Q: What does DFT (r2SCAN) give for ErAu2 on 6H-SiC(0001)?
A: The interfacial energy is 1.88 J/m2.

Q: What does r2SCAN+rVV10 give for the cubic ErAuSn(100)/cubic RbBr(100) interface?
A: The W_sep is 0.62 J/m2, the shortest interatomic distance across the interface is 3.13 Å and the interfacial dipole is 2.44 eV.

Q: What does a dielectric-dependent hybrid + SOC give for the β-Ga2O3/β-AlGaO3 heterojunction, pseudomorphic on β-Al0.25Ga1.75O3(001) (remark: this method failed a lab check: barrier for holes)?
A: The valence band offset (β-Ga2O3 relative to β-AlGaO3) is 0.137 eV.

Q: What does r2SCAN+rVV10 give for the rhombohedral KLaS2(10-11)/tetragonal ZnGeP2(110) interface?
A: The W_sep is 0.54 J/m2, the shortest interatomic distance across the interface is 2.29 Å and the interfacial dipole is -2.07 eV.